DFT results

crystal	space group	case	functional	remark	result
wurtzite GaN	-	F(N)-Ca(Ga) associate, 0 charge state, S = 1/2, symmetry close to C1	HSE	this charge is never the stable one	net spin on all the Ca atoms 0.08 electrons; net spin on all the F atoms 0.11 electrons; net spin on all the Ga atoms 0.49 electrons; net spin on all the N atoms 0.32 electrons
cubic Y₂O₃	#206	Hf(Y)-Ca(Y) associate, defect charge +1, S = 1/2, Y positions (6 × O, d_avg = 2.28 Å) and (6 × O, d_avg = 2.28 Å), ~C1 point symmetry	r²SCAN on HSE06 geometries	-	net spin on all the Ca atoms 0.00 electrons; net spin on all the Hf atoms 0.00 electrons; net spin on all the O atoms 1.03 electrons; net spin on all the Y atoms -0.03 electrons